DFT results

r2SCAN+rVV10 predicts that a surface Al atom (bonded to 6 Ru and 3 Al, and to 2 C and W of the adsorbate; 0.1 Å below the adsorbate-free surface's top heavy atom) beside intact adsorbed W(CO)6 on bare RuAl (110) substrate (adsorbed at a surface density of 1.00 × 10¹⁴ per cm²) (remark: at best metastable, as a reacted form is lower) has a min. Al-Ru bond distance of 2.47 Å, a length of the longest aluminum–ruthenium bond of 2.64 Å, a lower end of the Al–Al bond-length range of 2.89 Å, a maximum bond distance r_max(Al–Al) of 2.92 Å, a min. Al-C bond length (C in adsorbate) of 2.28 Å and a maximum bond length r_max(Al–C_ads) of 2.35 Å.